Calculated properties

formula & space group & method & V/N [Å³ per atom] \\
\hline
indium gallium aluminum phosphide In4Ga3AlP8 & P-4m2 & r²SCAN & 23 \\